Calculated properties

V₆MoFe (P4/mmm), Va_V (q = 0) defect (site 1 of 3), 32-atom cell
functional: r2SCAN
mean outward shift of the defect site's first shell of neighbours: -0.069 Å
largest shift of a host atom: 0.072 Å

Au₄Sn₂Bi₃ (C2/m), (001) slab, 8.1 Å film
functional: PBEsol
work function: 4.2 eV

Rb₂TcCl₂I₄ (C2/m), (110) slab, 6.1 Å film
functional: r2SCAN+SOC
remark: doubtful: it includes the strain energy of another functional's geometry
surface energy: 0.1 J/m²

W2FeB2 (P4/mbm)
functional: PBEsol
net magnetic moment: 0.3 μB per atom

YAu2In, (110) film, about 7 Å thick, with Ag for the outermost Au
functional: HSE06
density of states within about 0.2 eV of the Fermi level: 0.526 states/eV per atom

Fe₄CoB₂Si (Fmmm), Ga_B defect, 1 in 8
functional: r2SCAN
lattice constant a: 8.071 Å
lattice constant b: 7.894 Å
lattice constant c: 10.09 Å
mean distance from the doped site to its 9 nearest neighbours: 2.342 Å
change in volume per atom: 3.636 %

Ba₂GeNAs (P2₁/m), (010) slab, 8.4 Å film
functional: PBEsol
ionization potential: 2.9 eV

VRhAs (Pnma), (100) slab, 12.1 Å film
functional: PBEsol+DMFT
largest lasting moment of a d shell in the paramagnet: 1.044 μB
largest instantaneous moment of a d shell: 2.151 μB
mass enhancement of the quasiparticles: 1.740

ordered GaTe₀.₅S₀.₅ (C2/m)
functional: r2SCAN+D3(BJ)
volume: 27 Å³ per atom

TaSi₂C₃ (Cmc2₁)
functional: r2SCAN+SOC
formation energy: -0.1 eV per atom

Mg₄CuIn (C2/c), (010) slab, 12.4 Å film
functional: r2SCAN
mean distance to the nearest neighbour: 2.729 Å
distance between the film's outermost nuclei: 10.44 Å
shortest distance between two atoms: 2.642 Å

ordered Cd₀.₅Hg₀.₅Se₀.₂₅Te₀.₇₅ (P4̄m2), Ga_Hg defect, 1 in 8
functional: HSE06
calculated widest gap near the Fermi level: 0.418 eV
calculated gap between filled and empty levels: 0.000 eV